Calculated properties

GdVO4 (space group I41/a) was studied in r²SCAN+U, where its net magnetic moment equals 0.00 μB per atom.
Within r²SCAN+rVV10, Hg4CdSe4S (space group I-4m2) is found to have a net magnetic moment of 0.00 μB per atom.